DFT results

When hcp Tb (#194) is calculated with BEEF-vdW, the K0 is 41 GPa. When it is measured, the bulk modulus is 39.9 GPa (298 K, isothermal).
We ran revPBE+D3 on half-Heusler CoTiSb and found that its K0 is 162 GPa.